| compound | theory | remark | adsorption energy E$_{ads}$ (negative = bound) [eV] | energy of formation from Al(s), CH$_4$(g), HCl(g) and H$_2$(g) [eV] |
|---|---|---|---|---|
| Al(CH$_3$)$_2$Cl* on Al-terminated RuAl(100) | optB88-vdW//rev-vdW-DF2 | the same calculation in rev-vdW-DF2 missed its lab check | -1.79 | -1.86 |